Calculated properties

| Compound | System | Theory | Remark | Smallest bonded Rh–Rh distance [Å] | Longest Rh-Rh bond distance [Å] | Rh–I bond length to the adsorbate [Å] |
|---|---|---|---|---|---|---|
| uncovered (111) face of rhodium | surface Rh atom (bonded to 9 Rh, and to I of the adsorbate; level with the adsorbate-free surface's top heavy atom; one of 6 alike) beside reacted SiH2I2 (split into SiH (on Rh), H (on Rh) and 2 × I (on Rh)), adsorbed at an areal density of 1.01/nm² | r2SCAN+rVV10 | other products may be lower | 2.62 | 2.77 | 2.66 |